Calculated properties

dissociation of adsorbed SiClF2 into SiF2* and Cl* on Si-terminated NiSi2(111) by rev-vdW-DF2 (remark: not checked against measurements) => ΔE_rxn (species adsorbed separately) 0.19 eV
the gas-phase dissociative electron attachment e⁻ + SeH → Se⁻ + H by CCSD(T)//ωB97X-D3(BJ) (remark: not checked against measurements) => reaction threshold energy from thermochemistry at 0 K 1.21 eV
vapor-phase elimination of atomic F from HfF(NH2) to give Hf(NH2) by PBE0-D3(BJ)//ωB97X-D3(BJ) (remark: not checked against measurements; the spin-orbit correction may lower a closed shell slightly too much) => bond dissociation energy at 0 K 6.71 eV
clean Si(001)-(2×1) with a top layer of Ge, reaction SiH3CH3(g) → SiH2CH3* + H* (dissociative adsorption) at the two atoms of one dimer (bare Ge and bare Ge), A = 2.36 nm² per surface cell by transition-state theory on RPBE//r2SCAN+rVV10 (remark: r2SCAN+rVV10 missed its lab check on barriers) => log₁₀ of the rate of crossing the barrier from the gas, per free site, in s⁻¹, at p = 1 Torr and T = 400 °C -4.0, log₁₀ of the rate of crossing the barrier from the gas, per free site, in s⁻¹, at p = 1 Torr and T = 600 °C -2.5, log₁₀ of the rate of crossing the barrier from the gas, per free site, in s⁻¹, at p = 1 Torr and T = 800 °C -1.6, log₁₀ of the rate of crossing the barrier from the gas, per free site, in s⁻¹, at p = 1 Torr and T = 1000 °C -0.9
the aqueous cleavage of the Si-N bond of Si(NH2)3-NHSiH3 (a cluster model of silicon nitride) by H3PO4, 3 further explicit waters, etchant at 1 mol/L, associative path by ωB97M-V/C-PCM//B3LYP-D4 (remark: this method missed its lab check) => ΔG(separated reactants → adduct IM3) at 25 °C -5.8 kJ/mol, ΔG(TS4) vs. separated reactants (2 H transfers, 25 °C) 5.1 kJ/mol, ΔG(INT4) vs. separated reactants (adduct, 25 °C) -37.8 kJ/mol, Gibbs energy change from the separated reactants to the fifth transition state (Si–N bond rupture) at 25 °C -19.2 kJ/mol, relative free energy of the product complex (PC) at 25 °C, with the sum of the isolated reactants set to zero -78.1 kJ/mol
one Ga atom on free-standing monolayer GaSe with one Se vacancy in the upper face, where it lands from above by r2SCAN+rVV10 => net atomic charge of Ga from Bader analysis 0.27 e, Hirshfeld magnetic moment of Ga 0.25 μ_B, total magnetic moment 1 μ_B, nearest-neighbour Ga-Ga distance 2.80 angstrom
(-111) crystal plane of beta-phase ZrF4, as a surface, reaction Zr* + F* + Al(CH3)3(g) → Zr(CH3)* + AlF(CH3)2(g) at a top Zr atom (originally bonded to 6 F), surface area of 1.80 nm² per cell by HSE06-D3(BJ)//r2SCAN+rVV10 (remark: not checked against measurements) => ΔE_uptake of the ligand 0.34 eV
Rh (space group Fm-3m, cubic), densely packed, square-faceted A step on the (111) facet, unreconstructed, monatomic step, from vicinal (112), terrace width 6.2 Å by LDA on rescaled PBEsol geometries (remark: such dipoles came out smaller than the few measured ones) => step dipole moment per repeat unit (positive when it reduces the work function) 0.136 D
amorphous 5:1:6 indium-gallium-zinc oxide, O atom (bonded to 2 In and 1 Zn at 1.93 to 2.25 Å), no defects, quench #4 by HSE06 on r2SCAN geometries (remark: such values missed their lab check; a learned potential made the glass; the sign means little, as η is near 1) => ¹⁷O quadrupole coupling constant (C_Q) 4.30 MHz
gas-phase reaction GeMe3(NH2) → GeMe3 + NH2 by a collision-limit estimate on ωB97M-V//PBE0-D3(BJ) (remark: not checked against measurements) => log10 of an upper bound on the high-pressure rate constant in s⁻¹ at 200 °C -22.8, log10 of an upper bound on the high-pressure rate constant in s⁻¹ at 300 °C -15.7, log10 of an upper bound on the high-pressure rate constant in s⁻¹ at 400 °C -10.7
clean (110)-oriented RuAl surface, surface Ru atom (bonded to 6 Al and 4 Ru, and to Sn of the adsorbate; level with the adsorbate-free surface's top heavy atom) beside intact adsorbed SnCl4, adsorption density 1.00 nm⁻² by r2SCAN on r2SCAN+rVV10 geometries (remark: partly dissociated, with a bond stretched by over 18%; at best metastable, as a reacted form is lower) => atoms-in-molecules (AIM) charge on Ru in the ground state -2.03 e, final-state Bader charge of Ru, including the core-hole charge -1.88 e
Y-Nb co-doped m-ZrO2 (P21/c), 6.25 cat% Y and 6.25 cat% Nb, zero stress, one Zr28Y2Nb2O64 special quasirandom structure (SQS) by r2SCAN+rVV10 => average Bader charge of Y 2.24 e, average Bader charge of Zr 2.68 e, average Bader charge of Nb 2.88 e, average Bader charge of O -1.33 e
thermal ALD of Al3Ti on Al-terminated Al3Ti(110) from TiF4, then Al(CH3)3, then H2, doses: 10 Pa for 2 s then 100 Pa for 10 s then 100 Pa for 10 s, with 5 s purges by a mean-field microkinetic model on rev-vdW-DF2 (worse than guessing on published processes) (remark: this model missed its lab check; saturation is unsure, as dense layers rebuild the surface; no growth of Al3Ti, with solid TiC favoured; that may be false, as this functional puts deposition too far uphill; a gap in growth may be false, as a full layer can jam in the model) => net Al gain per ALD cycle at a substrate temperature of 200 °C 0.00 atoms/nm², net Ti gain per ALD cycle at a substrate temperature of 200 °C 0.00 atoms/nm²
polar o-phase (Pca21) ZrO2 (101) film with 4 layers of metal ions and vacuum on both sides, polar c axis, 1 O²⁻ moved from the negative face to the positive face per 1×2 surface supercell of 74 Å² by r2SCAN+rVV10 (remark: the same calculation in HSE06 missed its lab check; it may have no barrier to the lower form; only metastable; the k-mesh can miss a band edge) => E_vac − E_VBM(bulk) at the positive polar surface 6.85 eV, depth of the bulk valence band maximum below the vacuum level of the negative polar face 6.88 eV
α-cristobalite SiO2(101) surface with 4.9 single silanol groups per nm², band of the Si-O stretch of OH bonded to Si (mixed with the motion of the slab's own bonds; one mode per cell) at the reacting site before the step O-HfCl3* + H2O → O-HfCl2(OH)* + HCl (earlier: HfCl4 binds at O-H and loses Cl as HCl), in-plane cell area of 1.6 nm² by r2SCAN+rVV10 (remark: not checked against measurements) => I_IR per cell (E ⊥ surface) 26 km/mol
bare (010) face of beta-phase Ga2O3, top Ga atom (originally bonded to 3 O) carrying 3 Cl and 1 py (the surface has 3 H on its O atoms; py = pyridine), surface area of 1.37 nm² per cell by r2SCAN+rVV10 (remark: a state may be metastable; the surface is metastable, as it has a lower form) => Bader charge on Ga 1.87 e, total Bader charge on the ligands -1.75 e, outward relaxation of the Ga atom 1.89 angstrom, shortest gallium–surface bond length 1.82 angstrom, number of surface bonds retained by the Ga atom 2